We ran DFT-r2SCAN on the 189Os Mössbauer parameters of alpha-osmium tetraphosphide and found that its signed quadrupole coupling constant (QCC) of Os is 19.86 mm/s, its principal component of the electric field gradient at the osmium site is 27.9 ×10²¹ V/m² and its (V$_{xx}$ − V$_{yy}$)/V$_{zz}$ at the Os site is 0.44.

When Mn2Pd9Y (space group P4/mmm) is calculated with r2SCAN + spin-orbit coupling, the magnetocrystalline anisotropy coefficient is -0.12 MJ/m³ and the anisotropy energy E$_{ani}$ is -0.069 meV per magnetic atom.

When triclinic CsAgCo$_{2}$Cl$_{8}$ (space group No. 1) is calculated with r2SCAN+U+rVV10 shifted to the HSE06 gap, the optical constant n at 589 nm is 0.86 and the direct absorption coefficient at 589 nm is 35 per μm.

We ran r2SCAN+rVV10 on the 119Sn Mössbauer parameters of rhombohedral ordered SnTe$_{0.5}$S$_{0.5}$ (space group No. 166) and found that its principal component of the electric field gradient at the tin site is -0.40 ×10²¹ V/m².